Calculated properties

Crystal	Symmetry	System	Functional	Remark	Result
PbSnO$_2$	P4mm, #99	-	rev-vdW-DF2	-	bulk modulus B$_0$ 36 GPa
In2ClBr	-	sheet, +3% biaxial strain in its plane	HSE06@PBE	-	computed smallest valence-to-conduction band gap at the same k-point 3.135 eV
Na$_2$PtO$_2$	Immm, #71	+1.2% isotropic strain within the (001) plane	LDA	-	lowest zone-center optical phonon frequency (negative if imaginary) 139.1 cm-1
Re$_2$MoO$_9$	Cmmm, #65	-	PBE	doubtful	mean density of states in a window of roughly ±0.4 eV centred on E$_F$ 0.300 states/eV per atom